DFT results

compound, space group, functional, ρ_calc [g/cc], E_compound − E_competing phases [meV atom⁻¹], E_coh per atom [eV/atom], total density of states (TDOS) at EF [per eV per atom], measured
LiNi7, Fm-3m, PBE, 8.01, -14, 4.39, 1.10, -
CuS, Pm-3m, PBE, 5.53, 589, 2.90, 0.74, "CuS (P63/mmc): cohesive energy 668 kJ/mol (heats of formation); CuS (hexagonal, P63/mmc): density 4.6 g/cm³ (298 K)"